gas-phase reaction MoOCl4 + SiF(OSiH3)3 → Mo(OSi(OSiH3)3)Cl4F, second reactant: a molecular model of a fluoride; surface modeled: silica by ωB97M-V//ωB97X-D3(BJ) -> Eckart-barrier tunneling enhancement factor at the highest saddle point at 100 °C 1, Eckart-barrier tunneling enhancement factor at the highest saddle point at 200 °C 1, Eckart-barrier tunneling enhancement factor at the highest saddle point at 300 °C 1, Eckart-barrier tunneling enhancement factor at the highest saddle point at 400 °C 1
Pca2₁ Hf0.5Zr0.5O2 with 12.5% B on cation sites, compensated by vacancies on 3.12% of O sites, stress-free, one Hf14Zr14B4O62 SQS, homogeneous ferroelectric reversal along the tetragonal-mediated path by r²SCAN (remark: not checked against measurements; the tetragonal structure is no minimum here, so the path may pass by others) -> barrier height for polarization switching 100.7 meV per formula unit, relative energy of the reversed state (initial state = 0, dopants not redistributed) 12.2 meV per formula unit, Ps along c (ΔP/2) 39.1 μC/cm²
gaseous ZnEt2(OMe2), name: (dimethyl ether)diethylzinc by ωB97M-V//ωB97X-D3(BJ) -> cation relaxation energy (E_relaxed − E_neutral geometry) -0.74 eV
a-In–Ga–Zn–O with cation ratio In:Ga:Zn = 1:1:2, O atom (bonded to 3 In and 1 Zn; to 2 In and 1 Zn without the defect; 3.18 Å from the defect) at an O vacancy holding one H (charge -1; as H on metal; the missing O was bonded to 1 In, 1 Ga and 2 Zn; nearest metals Zn at 1.9 Å, Zn at 1.9 Å, In at 2.5 Å, Ga at 2.9 Å and In at 3.4 Å) by r²SCAN (remark: such values missed their lab check; a learned potential made the glass; it may ionize in a larger cell; metals trap two of the electrons, and in HSE06 such forms are almost never as stable as charge +1; includes a lasting rearrangement of the glass) -> nuclear quadrupole coupling constant C_Q of ¹⁷O 1.40 MHz, asymmetry ηQ of the quadrupole coupling tensor 0.36
gaseous AlMe(OH), name: hydroxo(methyl)aluminium by binary-encounter-Bethe (BEB) theory on Hartree-Fock orbitals with an ωB97M-V threshold (remark: not checked against measurements) -> σ_ion (total, electron impact, 50 eV) 7.71 Å², σ_ion (total, electron impact, 70 eV) 8.00 Å², σ_ion (total, electron impact, 100 eV) 7.67 Å², σ_ion (total, electron impact, 200 eV) 5.99 Å², σ_ion (total, electron impact, 500 eV) 3.48 Å², σ_ion (total, electron impact, 1000 eV) 2.10 Å²
clean (0001) surface of ruthenium, bis(ethylcyclopentadienyl)ruthenium adsorbed on a full inhibitor layer of (dimethylamino)trimethylsilane (bound by SiMe3(NMe2) → SiC5H14N* + ½ H2; 1.9 per nm²), less one molecule per cell,, A = 1.57 nm² per cell by r²SCAN+rVV10 -> shortest hydrogen–ruthenium distance, from the molecule to the surface 1.79 Å, minimum adsorbate–surface Ru–Ru distance 2.47 Å, elevation of the precursor's Ru above the highest non-hydrogen atom of the undisturbed layer -2.6 Å, adsorbate net charge from Bader analysis -0.33 e
Ga2O3 in the amorphous phase, O atom (bonded to 3 Ga; 3.12 Å from the defect) at an O vacancy (charge 0; the missing O was bonded to 2 Ga; nearest metals Ga at 1.3 Å, Ga at 1.6 Å, Ga at 3.0 Å, Ga at 3.5 Å and Ga at 3.7 Å) by r²SCAN (remark: such values missed their lab check; a learned potential made the glass; includes a lasting rearrangement of the glass) -> nuclear quadrupole coupling constant C_Q of ¹⁷O 5.35 MHz, asymmetry ηQ of the quadrupole coupling tensor 0.39
zinc-blende Si0.5Ge0.5, H–vacancy defect pair (H_i–Va_Si), an ordered alloy, charge 0, spin 1/2, about Cs symmetry, nucleus: Ge with 3 Si at 2.40 to 2.50 Å and 1 H at 2.75 Å, 3.71 Å from the atom with the most spin, mean of 2 alike by HSE -> site spin magnetisation (Voronoi-cell integration) 0.031 electrons, l = 0 projected spin population in the atom's PAW sphere 0.006 electrons, Np↑ − Np↓ in the atom's PAW sphere 0.011 electrons, d contribution to the site's PAW-sphere spin magnetisation 0.002 electrons
gas-phase ligand-exchange reaction Ga(CH3)3 + SiH2Cl2 → GaH(CH3)2 + SiHCl2CH3 by CCSD(T)//ωB97X-D3(BJ) (remark: not checked against measurements; its basis overbinds saddles with such heavy atoms, so the barrier is probably too low) -> ΔH‡(298 K) relative to separated reactants on the singlet surface 84.9 kJ/mol
GaAl7N8 [Cm], interstitial B, an ordered alloy by G0W0 from r²SCAN + r²SCAN relaxation energies (remark: a lower state may be missing; the host's gap may be too narrow; not converged with the cell's size; not checked against measurements) -> transition level ε(+2/+1) measured from the VBM 3.13 eV, transition level ε(+1/0) measured from the VBM 3.94 eV, transition level ε(0/-1) measured from the VBM 4.30 eV
ordered Hf0.5Zr0.5O2 [Pc], vacancy–N defect pair (VO–NO), polar orthorhombic phase, Hf and Zr in alternate (001) planes, charge +3, on the O site with 2 Hf at 2.04 to 2.14 Å and 1 Zr at 2.17 Å and the O site with 2 Zr at 2.03 to 2.16 Å and 1 Hf at 2.13 Å, atom: O with 1 N at 1.51 Å, 1 Hf at 2.15 Å and 2 Zr at 2.18 to 2.23 Å, 1.5 Å from the defect by r²SCAN ΔSCF (remark: such values missed their lab check) -> O 1s core-level shift relative to the same site in the perfect crystal 2.68 eV, O 1s core-level binding energy shift relative to the average over O sites in the perfect crystal 2.46 eV, initial-state contribution to the O 1s core-level shift relative to the same site in the perfect crystal 2.68 eV, screening contribution to the O 1s binding-energy shift with respect to the corresponding site in the pristine crystal 0.00 eV
otherwise Br-covered Si(001)-2×1, reaction AsH3(g) → AsH2* + H* (dissociative adsorption) at the two atoms of one dimer (bare Si and bare Si), 2.36 nm² cell by transition-state theory on RPBE//r²SCAN+rVV10 (remark: r2SCAN+rVV10 missed its lab check on barriers) -> decadic logarithm of the rate per available site in 1/s, from the gas phase over the barrier, at 1 Torr and 600 °C 1.4, decadic logarithm of the rate per available site in 1/s, from the gas phase over the barrier, at 1 Torr and 800 °C 1.6, decadic logarithm of the rate per available site in 1/s, from the gas phase over the barrier, at 1 Torr and 1000 °C 1.8, log10 of the rate coefficient in s⁻¹ for crossing the barrier out of the adsorbed state at 400 °C 9.5, log10 of the rate coefficient in s⁻¹ for crossing the barrier out of the adsorbed state at 600 °C 10.2, log10 of the rate coefficient in s⁻¹ for crossing the barrier out of the adsorbed state at 800 °C 10.7
alpha-MoSi2 [I4/mmm] by r²SCAN with spin–orbit coupling (remark: not checked against measurements) -> (ρ₀λ)_a, constant mean free path 65.0 ×10⁻¹⁶ Ω m², (ρ₀λ)_c, constant mean free path 50.1 ×10⁻¹⁶ Ω m², (ρ₀λ)_avg, average over transport directions, constant mean free path 59.1 ×10⁻¹⁶ Ω m²
third intermediate in the aqueous cleavage of the Si-O bond of Si(OPO(OH)2)(OSiH3)2-OSiH3 (a cluster model of SiO2) by water (helped by H3PO4), 3 further explicit waters, etchant at 1 mol/L, associative path; at this point: adduct by ωB97M-V/SMD//B3LYP-D4 -> Wiberg index of the scissile Si–O bond to the leaving group 0.39, intrinsic atomic orbital (IAO) charge on the Si center 1.88 e, IAO charge q(O) of the leaving atom -0.85 e
adatom of S on free-standing monolayer MoS2 (2H) under 2% biaxial compression by HSE (remark: such sites, shapes and spins missed their lab check) -> total spin moment, charge state 0 0.0 Bohr magnetons, total spin moment, charge state -1 1 Bohr magnetons
O-site vacancy in 1:3 In:Zn amorphous oxide (cation atomic ratio) by HSE06 (relaxed in HSE06) (remark: a learned potential made the glass; not checked against measurements) -> std. dev. over samples of the long-range hopping barrier from the deepest site, charge +2 0.23 eV
isolated neutral S–Sr atom pair, lowest state found, E_int/Vnn, with Vnn the nuclear repulsion energy by scalar-relativistic r²SCAN (remark: not checked against measurements) -> screening function φ(1.1 Å) 0.0102, screening function φ(1.2 Å) 0.00730, screening function φ(1.3 Å) 0.00525, screening function φ(1.4 Å) 0.00377, screening function φ(1.5 Å) 0.00264, screening function φ(1.6 Å) 0.00178
diffusion of silver atoms along the Σ9 coincidence-site-lattice symmetric tilt boundary (221)[1-10] in fcc copper by r²SCAN (remark: this method missed its lab check; may depend on the cell's width) -> Ag_Cu–V_Cu pair migration barrier along [1-10] 0.72 eV
hydrogen interstitial (H_i) in a-InGaZnO4 quenched at a rate of 3 K/ps, mean over 6 sites with 1 Ga and 1 Zn nearby by HSE (remark: a learned potential made the glass; probably too shallow; leaves out levels buried in the valence band) -> filled Kohn-Sham defect level of H relative to the conduction band minimum (CBM) in the -1 charge state -1.92 eV
zinc-blende InAs [F-43m], W on In's site by r²SCAN+rVV10 -> minimum W–As interatomic distance in charge state +1 2.47 Å, displacement of W from the lattice site in charge state +1 0.05 Å
bare W(110), reaction AlMe2(OiPr) → AlMe(OiPr)* + Me* (AlMe2(OiPr) = isopropoxodimethylaluminium) at a full inhibitor layer of acetic acid (bound by AcOH → C2H3O2* + ½ H2; 7.4 per nm²), less one molecule per cell,, 1.48 nm² cell, gas at 10 Pa by transition-state theory on r²SCAN+rVV10 (remark: not checked against measurements; from a constrained structure, not a true saddle; the inhibitors move aside, over an unknown barrier; with estimated vibrations) -> log10 of the net turnover frequency in s⁻¹ at 150 °C, neglecting competing reactions -12.6, log10 of the net turnover frequency in s⁻¹ at 250 °C, neglecting competing reactions -10.8, log10 of the net turnover frequency in s⁻¹ at 350 °C, neglecting competing reactions -9.5
Cl abstraction from Cp2ScCl* by Al(CH3)3* yielding Cp2Sc* and Al(CH3)3Cl* on the Al/Sc termination of Al3Sc(111) by optB88-vdW//rev-vdW-DF2 (remark: this method puts whole depositions too far uphill; an adsorbate has partly split) -> ΔE_rxn (species adsorbed separately) 0.46 eV
bare Ir(111), C atom (bonded to 3 H and C; one of 2 alike) of intact adsorbed acetone, coverage 0.98 per nm² by PBEsol ΔSCF on r²SCAN+rVV10 geometries -> C 1s binding energy (referenced to the Fermi level, calibrated to one measured line) 284.62 eV
gaseous RuOI⁺, singlet, cation of: iodooxoruthenium by ωB97X-D3(BJ) (remark: a ground state's spin is unsure) -> harmonic wavenumber of normal mode 1 of 3 in order of increasing frequency 106 cm^-1, harmonic wavenumber of normal mode 2 of 3 in order of increasing frequency 287 cm^-1, harmonic wavenumber of normal mode 3 of 3 in order of increasing frequency 1092 cm^-1